compound, space group, case, method, remark, isotropic ⁶⁷Zn hyperfine coupling a [MHz], axial ⁶⁷Zn hyperfine coupling b (A∥ = a + 2b) [MHz]
wurtzite ZnO, P63mc, "Mg on Zn's site next to a vacancy of Zn, charge -1, spin 1/2, about Cs symmetry, nucleus: Zn with 4 O at 1.96 to 1.99 Å, 4.81 Å from the atom with the most spin, mean of 2 alike", PBEsol on HSE06 geometries, the isotropic part lacks core polarization, -2.58, 0.38
ZnGaInO₄, "P2/m, no. 10", "Oᵢ–Al_Zn pair, Ga and Zn ordered in rows, charge 0, spin 1/2, about C1 symmetry, nucleus: Zn with 5 O at 2.00 to 2.22 Å, 2.38 Å from the atom with the most spin", r2SCAN on HSE06 geometries, this charge is never the stable one; the isotropic part lacks core polarization, -8.16, 1.95